Computed values

HSE06+D3 run on monoclinic HgGa4As4Se in Cm, #8 finished: calculated direct band gap = 1.21 eV, calculated electronic band gap E_g with SOC included = 1.10 eV, density ρ = 6.17 g cm⁻³, E_compound − E_competing phases = 14 meV/atom